Formula  System  Theory  Remark  Mean optical dielectric constant
polar orthorhombic (space group No. 29) ZrO2 co-substituted with Gd (6.25% of cation sites) and Ga (6.25% of cation sites) plus compensating O-site vacancies (3.12% of O sites)  no applied stress, one SQS realization with cell contents Zr28Gd2Ga2O62  r2SCAN+rVV10  not checked against measurements  4.89
polar orthorhombic (space group No. 29) Hf0.5Zr0.5O2 co-substituted with Al (12.5% of cation sites) and Si (6.25% of cation sites) plus compensating O-site vacancies (3.12% of O sites)  no applied stress, one SQS realization with cell contents Hf13Zr13Al4Si2O62  r2SCAN+rVV10  not checked against measurements; the polar phase is strongly distorted  4.58
P42/nmc tetragonal modification of Hf0.5Zr0.5O2  no applied stress, one SQS realization with cell contents Hf16Zr16O64  DFT-HSE06  not checked against measurements  4.60
Ca-doped tetragonal (P42/nmc) ZrO2 with Ca on 3.12% of cation sites and compensating vacancies on 1.56% of O sites  on a (111) polar-phase template at 0% epitaxial strain, in its own energetically favored orientation, one Zr31CaO63 quasirandom configuration  DFT (LDA)  not checked against measurements  5.51
ZrO2 in the tetragonal P42/nmc structure with Nb replacing 12.5% of the cations and N replacing 6.25% of the anions  no applied stress, one SQS realization with cell contents Zr28Nb4O60N4  r2SCAN+rVV10  not checked against measurements  5.45
Sc-doped tetragonal (P42/nmc) Hf0.5Zr0.5O2 with Sc on 12.5% of cation sites and compensating vacancies on 3.12% of O sites  on a (001) polar-phase template at -2% epitaxial strain, in its own energetically favored orientation, one Hf14Zr14Sc4O62 quasirandom configuration  DFT-PBEsol  not checked against measurements  5.31
polar orthorhombic (Pca21) ZrO2 with Ta on 3.12% of the cation sites and N on 1.56% of the anion sites  stress-free, one quasi-random Zr31TaO63N cell  DFT-PBEsol  not checked against measurements  5.61
Ta-doped polar orthorhombic (Pca2_1) ZrO2 with Ta on 12.5% of the cation sites and compensating vacancies on 3.12% of the cation sites  no applied stress, one SQS realization with cell contents Zr27Ta4O64  DFT (LDA)  not checked against measurements  5.58
La-doped tetragonal (P42/nmc) ZrO2 with La on 6.25% of cation sites and compensating vacancies on 1.56% of O sites  on a (111) polar-phase template at -2% epitaxial strain, in its own energetically favored orientation, one Zr30La2O63 quasirandom configuration  DFT (LDA)  not checked against measurements  5.53
P21/c Hf0.5Zr0.5O2 with 6.25% of the cations replaced by Cr, charge-balanced by O vacancies at 1.56% site concentration  no applied stress, one SQS realization with cell contents Hf15Zr15Cr2O63  r2SCAN+rVV10  not checked against measurements  4.75
tetragonal Hf0.5Zr0.5O2:Sn (P42/nmc, Sn at 6.25% of cations)  on a (001) polar-phase template at -2% epitaxial strain, in its own energetically favored orientation, one Hf15Zr15Sn2O64 quasirandom configuration  DFT-PBEsol  not checked against measurements; the tetragonal cell is distorted, and is tetragonal only on average  5.28
Pca2₁ HfO2 with Gd on 6.25% and Nb on 6.25% of the cation sites  no applied stress, one SQS realization with cell contents Hf28Gd2Nb2O64  DFT-r2SCAN  not checked against measurements  4.80
tetragonal (P42/nmc) ZrO2 with Ta on 6.25% of the cation sites and N on 3.12% of the anion sites  stress-free, one quasi-random Zr30Ta2O62N2 cell  DFT-r2SCAN  not checked against measurements  5.19
Y-doped tetragonal (P42/nmc) Hf0.5Zr0.5O2 with Y on 6.25% of cation sites and compensating vacancies on 1.56% of O sites  on a (111) polar-phase template at +1% epitaxial strain, in its own energetically favored orientation, one Hf15Zr15Y2O63 quasirandom configuration  DFT (LDA)  not checked against measurements; the tetragonal cell is distorted, and is tetragonal only on average  5.29
t-phase HfO2 (space group P42/nmc) with 6.25 cation% Y and 6.25 cation% Ta  on a (001) polar-phase template at -2% epitaxial strain, in its own energetically favored orientation, one Hf28Y2Ta2O64 quasirandom configuration  r2SCAN+rVV10  not checked against measurements; the tetragonal cell is distorted, and is tetragonal only on average  4.70
tetragonal HfO2:Ti (P42/nmc, Ti at 3.12% of cations)  no applied stress, one SQS realization with cell contents Hf31TiO64  DFT-PBEsol  not checked against measurements  5.23
HfO2:Ni (Pca2₁, 3.12% cation-site substitution, 1.56% of O sites vacant for charge balance)  no applied stress, one SQS realization with cell contents Hf31NiO63  DFT-r2SCAN  not checked against measurements  4.68
Gd-doped tetragonal (P42/nmc) HfO2 with Gd on 6.25% of cation sites and compensating vacancies on 1.56% of O sites  on a (001) polar-phase template at +2% epitaxial strain, in its own energetically favored orientation, one Hf30Gd2O63 quasirandom configuration  r2SCAN+rVV10  not checked against measurements; the tetragonal cell is distorted, and is tetragonal only on average  4.56
P42/nmc ZrO2 containing 6.25 cation% Y, compensating O vacancies on 1.56% and further uncompensated O vacancies on 3.12% of the O sites  no applied stress, one SQS realization with cell contents Zr30Y2O61  DFT-r2SCAN  not checked against measurements  5.42
polar orthorhombic (space group No. 29) HfO2 co-substituted with Y (12.5% of cation sites) and Ti (6.25% of cation sites) plus compensating O-site vacancies (3.12% of O sites)  no applied stress, one SQS realization with cell contents Hf26Y4Ti2O62  DFT (LDA)  not checked against measurements; the polar phase is strongly distorted  5.13
tetragonal (P42/nmc) Hf0.5Zr0.5O2 with Ge on 18.8% of the cation sites  stress-free, one quasi-random Hf13Zr13Ge6O64 cell  r2SCAN+rVV10  not checked against measurements; the tetragonal cell is distorted, and is tetragonal only on average  4.74
(Si, Ce) co-doped monoclinic HfO2 (P21/c) with 6.25% Si and 6.25% Ce on the cation sites  no applied stress, one SQS realization with cell contents Hf28Si2Ce2O64  r2SCAN+rVV10  not checked against measurements  4.60
P21/c Hf0.5Zr0.5O2 with 9.38% of the cations replaced by Ni, charge-balanced by O vacancies at 4.69% site concentration  no applied stress, one SQS realization with cell contents Zr15Hf14Ni3O61  DFT-PBEsol  not checked against measurements; the gap is narrow, which makes responses unsure  5.20
Y-doped tetragonal (P42/nmc) HfO2 with Y on 6.25% of cation sites and compensating vacancies on 1.56% of O sites  on a (111) polar-phase template at +2% epitaxial strain, in its own energetically favored orientation, one Hf30Y2O63 quasirandom configuration  DFT-PBEsol  not checked against measurements; the tetragonal cell is distorted, and is tetragonal only on average  5.04